LiCaN [No. 62], Ca(Li) (q = 0), 24-atom cell | DFT (r2SCAN) | total spin moment per cell 0.925 Bohr magnetons | largest atomic spin magnetic moment 0.053 Bohr magnetons
ScAlN2 [P3m1], O substituting for N (next to 3 Al and 1 Sc), 1 in 18 | DFT (PBE) (remark: doubtful) | total spin moment per cell 0.481 Bohr magnetons | largest atomic spin magnetic moment 0.064 Bohr magnetons
ordered Sn0.5Si0.5O2 [No. 7], N(O) (site 3 of 4), 6.25% N | PW91 | total spin moment per cell 1 Bohr magnetons | largest atomic spin magnetic moment 0.310 Bohr magnetons
GaAl2N3 [No. 186], V(N) (q = 0) (next to 3 Al and 1 Ga), 48-atom cell | DFT (PBEsol) (remark: doubtful: the moment doesn't fit the electron count, so bands are partly filled on this k-mesh) | total spin moment per cell 0.500 Bohr magnetons | largest atomic spin magnetic moment 0.045 Bohr magnetons
GaAl7P8 [R3m], neutral P vacancy (site 8 of 8), 48-atom cell | DFT (LDA) (remark: doubtful: the moment doesn't fit the electron count, so bands are partly filled on this k-mesh) | total spin moment per cell 0.805 Bohr magnetons | largest atomic spin magnetic moment 0.206 Bohr magnetons
ordered Ge0.25Si0.75O2 [No. 12], V(Si) (q = 0) (site 1 of 2), 36-atom cell | DFT (PBE) (remark: doubtful: the moment doesn't fit the electron count, so bands are partly filled on this k-mesh) | total spin moment per cell 3.326 Bohr magnetons | largest atomic spin magnetic moment 0.236 Bohr magnetons
ordered GaSb0.25As0.75 [No. 215], Ga(As) (q = 0), 32-atom cell | hybrid DFT (HSE06) | total spin moment per cell 0.000 Bohr magnetons | largest atomic spin magnetic moment 0.000 Bohr magnetons
ilmenite-type LiAsO3, P(O), 1 in 24 | DFT (PBEsol) | total spin moment per cell 1 Bohr magnetons | largest atomic spin magnetic moment 0.374 Bohr magnetons